Computed values

alpha-GaN, Mn_Ga, spin-polarized, total moment 4 μB at charge state 0 and 5 μB at charge state -1 | r²SCAN (remark: such barriers missed their lab check, and real ones can be far lower) | classical capture barrier from the configuration-coordinate curves (electron capture at charge 0) 0.04 eV | Marcus capture barrier (electron capture at charge 0) 0.05 eV | Marcus capture barrier (hole capture at charge -1) 0.29 eV
monoclinic HfO₂ (P2₁/c), Y_Hf, spin-polarized, total moment 1 μB at charge state 0 and 0 μB at charge state -1 | HSE06 (remark: the same atoms are lower as another defect; the host also self-traps holes; from an extrapolated curve; such barriers missed their lab check, and real ones can be far lower) | classical capture barrier from the configuration-coordinate curves (hole capture at charge -1) 0.07 eV | Marcus capture barrier (hole capture at charge -1) 0.09 eV
β-Si₃N₄, Ga_Si, spin-polarized, total moment 1 μB at charge state 0 and 0 μB at charge state -1 | r²SCAN (remark: from an extrapolated curve; such barriers missed their lab check, and real ones can be far lower) | classical capture barrier from the configuration-coordinate curves (hole capture at charge -1) 0.03 eV | Marcus capture barrier (hole capture at charge -1) 0.04 eV
α-quartz SiO₂ (P3₂21), Zn_Si, total magnetic moment 1 μB for q = +1 and 0 μB for q = 0, metastable configuration at q = +1 | HISS (remark: it has rearranged away from the named sites; the same atoms are lower as another defect; one vibration describes it poorly; the carrier changes its orbital on the way; from an extrapolated curve; such barriers missed their lab check, and real ones can be far lower) | classical capture barrier from the configuration-coordinate curves (hole capture at charge 0) 0.00 eV
alpha-Al2O3 (R-3c), interstitial Ru, net spin 1 μB at charge +1 and 2 μB at charge 0 | HSE06 (remark: the spin is unsure; from an extrapolated curve; such barriers missed their lab check, and real ones can be far lower) | classical capture barrier from the configuration-coordinate curves (electron capture at charge +1) 0.01 eV
zinc-blende Si₀.₅Ge₀.₅, Re_Si, chemically ordered alloy, total spin moment of 1 μ_B in the 0 charge state and 0 μ_B in the -1 charge state | HSE06 (remark: from an extrapolated curve; such barriers missed their lab check, and real ones can be far lower) | classical capture barrier from the configuration-coordinate curves (hole capture at charge -1) 0.98 eV
beta-Ga₂O₃, V_O–Hᵢ complex, O site in a shell of 4 Ga, mean radius 2.01 Å, charge states +3 and +2 with net moments of 0 μB and 1 μB respectively, the +2 state being metastable | r²SCAN (remark: one charge is never the lowest (negative U); the pair isn't bound at some charges; from an extrapolated curve; such barriers missed their lab check, and real ones can be far lower) | classical capture barrier from the configuration-coordinate curves (electron capture at charge +3) 0.04 eV | Marcus capture barrier (electron capture at charge +3) 0.05 eV
diamond cubic Si (Fd-3m), Ge on Si's site next to a vacancy of Si, net spin 1 μB at charge -1 and 0 μB at charge -2, in a metastable form at charge -1 | HSE06 (remark: one vibration describes it poorly; such barriers missed their lab check, and real ones can be far lower) | classical capture barrier from the configuration-coordinate curves (electron capture at charge -1) 0.07 eV | Marcus capture barrier (electron capture at charge -1) 0.02 eV | Marcus capture barrier (hole capture at charge -2) 0.44 eV